DFT results

With RPBE//rev-vdW-DF2, we obtain for the reaction CH3CO* → CH3* + CO* on Ru(0001) (remark: not checked against measurements) a reaction energy relative to isolated adsorbed species, without coadsorbate interactions of -0.65 eV. With rev-vdW-DF2, we obtain for the reaction MoH2(Cp)* → MoH(Cp)* + H* on Mo(111) (remark: this method puts whole depositions too far uphill) a reaction energy relative to isolated adsorbed species, without coadsorbate interactions of -0.12 eV.